crystal  space group  system  method  remark  result  experiment
CuInTe2  I-42d  +1.8% shear strain between [110] and [001]  PBEsol  -  energy relative to the unstrained structure 0.823 meV per atom; shear component of the stress tensor 0.496 GPa  -
Y$_{2}$Sc$_{6}$N  Fm-3m  -  LDA  doubtful: it includes the strain energy of another functional's geometry  ΔE$_{f}$ -0.45 eV per atom  -
Y$_{4}$Se$_{3}$OF$_{4}$  I4mm  -  PBEsol  -  average high-frequency dielectric constant 5.764; long-wavelength index of refraction (isotropic average) 2.401; refractive index difference n$_{e}$ − n$_{o}$ -0.328  -
RuWO$_{5}$  Amm2  -  MACE-MPA-0 (machine-learned potential)  -  incompressibility 161 GPa  -
NbPd$_{3}$  Fmmm  -  HSE06  -  calculated bandgap 0.00 eV  -
Cs$_{2}$AgCl$_{7}$  I4/mmm  +2.4% uniaxial strain along [001], other dimensions held  SCAN  -  calculated bandgap 1.16 eV  -
TiTa$_{2}$Nb$_{5}$  I4/mmm  -  PBEsol  -  C$_{33}$ 256.9 GPa; C$_{44}$ 41.44 GPa; ν$_{H}$ 0.381; polycrystalline P-wave velocity 4.832 km s⁻¹; aggregate shear-wave velocity V$_{S}$ 2.118 km s⁻¹; elastic Debye temperature θ$_{D}$ 274.9 K  -
AuZn  Pmma  -  r²SCAN  doubtful  ΔE$_{f}$ -0.22 eV per atom  AuZn (Pm-3m): formation enthalpy = -46.1 kJ/mol (298 K)
AuCd-type MoPt  -  -0.5% uniaxial strain along [001]  MEAM (force field)  -  V/N 14.8 Å3/atom  -
PbCdBr$_{2}$I$_{2}$  C2/m  -  HISS  -  calculated lowest direct bandgap 4.012 eV  -
Cs$_{2}$MgH$_{4}$  I4/mmm  -  HSE06  -  calculated lowest direct bandgap 4.207 eV  -
TiWIr$_{6}$  P4/mmm  -  mBEEF  -  ΔE$_{f}$ -0.62 eV per atom  -